First-principles data

| formula | symmetry | functional | remark | result |
|---|---|---|---|---|
| Ir₂CuPtAl₄ | No. 21 | DFT-HSE06 | - | density of states within about 0.4 eV of the Fermi energy 0.250 states/eV per atom; Hill shear modulus 99.48 GPa; VRH-averaged elastic modulus E 256.6 GPa; highest phonon frequency at q = 0 for the cell used in the calculation 480.9 cm⁻¹; formation energy referenced to the Cmme phases of IrCuAl₂ and IrPtAl₂ -33.72 meV/atom; Poisson's ratio (Hill) 0.290 |
| Rb₂AuBr | No. 160 | PET-OMat-S (machine-learned potential) | - | Hill shear modulus 5.34 GPa; VRH-averaged elastic modulus E 13.61 GPa; single-crystal elastic constant C11 15.02 GPa; single-crystal elastic constant C12 7.18 GPa; single-crystal elastic constant C13 6.11 GPa; single-crystal elastic constant C33 22.62 GPa |
| SiCl4 | I-43m | rev-vdW-DF2 | without LO-TO splitting | highest phonon wavenumber at q = 0 (without LO–TO splitting) 569 cm⁻¹ |
| Pt2Au | I4/mmm | DFT-HSE06 | - | density of states within about 0.2 eV of the Fermi energy 0.863 states/eV per atom; average vF 4.968 10⁵ m/s |